Simulation summary

AlLaZn (C2/m, No. 12) by DFT-r2SCAN → phonon-limited resistivity at 300 K along the best direction in r2SCAN, with any correction for spin-orbit coupling 47.36 μΩ cm
La3Mg2Ga9 (Immm) by DFT-PBEsol → volume 20.4 Å³ per atom